With r2SCAN, we obtain for La<sub>2</sub>ScAlO<sub>6</sub> [P2<sub>1</sub>/c, monoclinic] (temperature: 300) a maximum directional lattice thermal conductivity at room temperature from the Boltzmann transport equation with r2SCAN of 5.19 W/mK, a mean κ<sub>lat</sub> at room temperature with no phonon–isotope scattering (r2SCAN phonon BTE) of 4.74 W/mK, a four-phonon contribution to the total scattering rate of heat-carrying phonons at room temperature (BTE, r2SCAN) of 7.0 %, a κ-weighted median phonon MFP (r2SCAN, BTE, 300 K) of 34.7 nm, a r2SCAN-BTE κ<sub>l</sub> ∥ a at room temperature of 5.19 W/mK and a κ<sub>ph</sub>(300 K) parallel to b from the Peierls–Boltzmann equation at the r²SCAN level of 4.90 W/mK. Experiment gives SiO2 (low quartz, P3121) a thermal conductivity of 6.5 W/(m K) (single crystal, in the basal plane, 298 K). Calculations on SiO2 [C2/m] (temperature: 300) with r2SCAN yield a maximum directional lattice thermal conductivity at room temperature from the Boltzmann transport equation with r2SCAN of 6.79 W/mK, a mean κ<sub>lat</sub> at room temperature with no phonon–isotope scattering (r2SCAN phonon BTE) of 5.29 W/mK, a four-phonon contribution to the total scattering rate of heat-carrying phonons at room temperature (BTE, r2SCAN) of 14.0 %, a κ-weighted median phonon MFP (r2SCAN, BTE, 300 K) of 32.7 nm, a r2SCAN-BTE κ<sub>l</sub> ∥ a at room temperature of 5.15 W/mK and a κ<sub>ph</sub>(300 K) parallel to b from the Peierls–Boltzmann equation at the r²SCAN level of 4.17 W/mK. With r2SCAN, we obtain for GaSiCN [P3m1, trigonal] (temperature: 300) a maximum directional lattice thermal conductivity at room temperature from the Boltzmann transport equation with r2SCAN of 212.86 W/mK, a mean κ<sub>lat</sub> at room temperature with no phonon–isotope scattering (r2SCAN phonon BTE) of 216.38 W/mK, a four-phonon contribution to the total scattering rate of heat-carrying phonons at room temperature (BTE, r2SCAN) of 2.3 %, a κ-weighted median phonon MFP (r2SCAN, BTE, 300 K) of 828.7 nm, a r2SCAN-BTE κ<sub>l</sub> ∥ a at room temperature of 212.86 W/mK and a κ<sub>ph</sub>(300 K) parallel to b from the Peierls–Boltzmann equation at the r²SCAN level of 212.86 W/mK. With r2SCAN, we obtain for GaAl7N8 [Cm] a maximum directional lattice thermal conductivity at room temperature from the Boltzmann transport equation with r2SCAN of 147.12 W/mK. Calculations on Si<sub>3</sub>BC<sub>3</sub>P [R3m, rhombohedral] (temperature: 300, grain: 20) with r2SCAN+rVV10 yield a maximum directional lattice thermal conductivity at room temperature from the Boltzmann transport equation with r2SCAN of 406.56 W/mK, a mean κ<sub>lat</sub> at room temperature with no phonon–isotope scattering (r2SCAN phonon BTE) of 429.74 W/mK, a four-phonon contribution to the total scattering rate of heat-carrying phonons at room temperature (BTE, r2SCAN) of 1.4 %, a κ-weighted median phonon MFP (r2SCAN, BTE, 300 K) of 538.9 nm, a r2SCAN-BTE κ<sub>l</sub> ∥ a at room temperature of 406.56 W/mK and a κ<sub>ph</sub>(300 K) parallel to b from the Peierls–Boltzmann equation at the r²SCAN level of 406.56 W/mK. Measurements on AlF3 (phase not stated) find a thermal conductivity of 0.31 W/(m K) (cross-plane, 0.194-0.544 um film on sapphire). Calculations on η-AlF<sub>3</sub> (temperature: 300) with r2SCAN yield a maximum directional lattice thermal conductivity at room temperature from the Boltzmann transport equation with r2SCAN of 13.98 W/mK, a mean κ<sub>lat</sub> at room temperature with no phonon–isotope scattering (r2SCAN phonon BTE) of 13.98 W/mK, a four-phonon contribution to the total scattering rate of heat-carrying phonons at room temperature (BTE, r2SCAN) of 4.1 %, a κ-weighted median phonon MFP (r2SCAN, BTE, 300 K) of 48.3 nm, a r2SCAN-BTE κ<sub>l</sub> ∥ a at room temperature of 13.98 W/mK and a κ<sub>ph</sub>(300 K) parallel to b from the Peierls–Boltzmann equation at the r²SCAN level of 13.98 W/mK. With r2SCAN, we obtain for ordered Mg<sub>0.25</sub>Hg<sub>0.75</sub>As<sub>4</sub> [P1, triclinic] (temperature: 300) a maximum directional lattice thermal conductivity at room temperature from the Boltzmann transport equation with r2SCAN of 0.71 W/mK, a mean κ<sub>lat</sub> at room temperature with no phonon–isotope scattering (r2SCAN phonon BTE) of 0.59 W/mK, a four-phonon contribution to the total scattering rate of heat-carrying phonons at room temperature (BTE, r2SCAN) of 21.2 %, a κ-weighted median phonon MFP (r2SCAN, BTE, 300 K) of 30.0 nm, a r2SCAN-BTE κ<sub>l</sub> ∥ a at room temperature of 0.71 W/mK and a κ<sub>ph</sub>(300 K) parallel to b from the Peierls–Boltzmann equation at the r²SCAN level of 0.49 W/mK. With r2SCAN, we obtain for Hf2Ti3GeO12 [Pc] a maximum directional lattice thermal conductivity at room temperature from the Boltzmann transport equation with r2SCAN of 3.42 W/mK. With r2SCAN, we obtain for In<sub>7</sub>As<sub>5</sub>S<sub>3</sub> [R3m, rhombohedral] (temperature: 300, grain: 50) a maximum directional lattice thermal conductivity at room temperature from the Boltzmann transport equation with r2SCAN of 9.28 W/mK, a mean κ<sub>lat</sub> at room temperature with no phonon–isotope scattering (r2SCAN phonon BTE) of 8.86 W/mK, a four-phonon contribution to the total scattering rate of heat-carrying phonons at room temperature (BTE, r2SCAN) of 13.9 %, a κ-weighted median phonon MFP (r2SCAN, BTE, 300 K) of 209.4 nm, a r2SCAN-BTE κ<sub>l</sub> ∥ a at room temperature of 8.63 W/mK and a κ<sub>ph</sub>(300 K) parallel to b from the Peierls–Boltzmann equation at the r²SCAN level of 8.63 W/mK. Calculations on Mg3BN3 [P4/mmm] with r2SCAN yield a maximum directional lattice thermal conductivity at room temperature from the Boltzmann transport equation with r2SCAN of 17.41 W/mK. Calculations on 2H-MoS<sub>2</sub> [P6<sub>3</sub>/mmc, hexagonal] with r2SCAN+rVV10 yield a maximum directional lattice thermal conductivity at room temperature from the Boltzmann transport equation with r2SCAN of 99.37 W/mK and a relative increase in κ<sub>ph</sub> at room temperature with all elements monoisotopic (r²SCAN including dispersion forces) of 19.8 %. With r2SCAN+rVV10, we obtain for CuPt3O4 [Pmna] (temperature: 300) (remark: without scattering by spins) a maximum directional lattice thermal conductivity at room temperature from the Boltzmann transport equation with r2SCAN of 61.94 W/mK, a mean κ<sub>lat</sub> at room temperature with no phonon–isotope scattering (r2SCAN phonon BTE) of 52.65 W/mK, a r2SCAN-BTE κ<sub>l</sub> ∥ a at room temperature of 61.94 W/mK, a κ<sub>ph</sub>(300 K) parallel to b from the Peierls–Boltzmann equation at the r²SCAN level of 38.08 W/mK and a c-axis lattice thermal conductivity at room temperature from the Boltzmann transport equation with r2SCAN of 54.09 W/mK.